PBEsol on HSE06 geometries run on diamond cubic elemental silicon (Fd-3m), carbon at an interstitial site neighboring tin at a substitutional site, charge -1, spin 1/2, about Cs symmetry, nucleus: Si with 3 Si at 2.34 to 2.37 Å and 1 Sn at 2.63 Å, 5.78 Å from the atom with the most spin (remark: probably depends on the cell's size; the isotropic part lacks core polarization) finished: ²⁹Si Fermi contact term = -72.9 MHz, b(²⁹Si) (A∥ = a + 2b) = -5.08 MHz